compound; case; method; remark; difference in vacancy-mediated diffusion activation energy from Ir self-diffusion, taken as barrier difference less vacancy binding energy [eV]
Ga on Ir's site in amorphous Ir45Ta55; mean over sites; RPBE on r2SCAN geometries; "the same calculation in r2SCAN missed its lab check; a learned potential made the glass; only 2 sites gave a value; sites were chosen for an easy hop of the host's atom"; -0.20